Simulation summary

monoclinic Na2MgSc2Te5 in C2/m by r²SCAN+rVV10 => relative mass loss Δm/m_0 for the first Te removal step 16.0 %
triclinic Fe13Si2(1 1 -2) slab in P-1 by r2SCAN => surface energy σ 2.35 J m⁻²